Within r2SCAN+U, the (110) surface of Fe3CrV4O16 (C2) is found to have an E_ads(H) on an anion of -0.75 eV.